First-principles data

Q: What does DFT (PBE) give for LaScBiAlO6 (R3, No. 146)?
A: The heat of formation is -2.67 eV/atom.